Computed values

compound; symmetry; system; method; outer atoms move out from slab middle (B) [Å]; outer atoms move out from slab middle (Zr) [Å]
Zr4BN2; No. 63; (130) slab, top layer ZrB, then 2 Zr; r2SCAN; -0.12; -0.09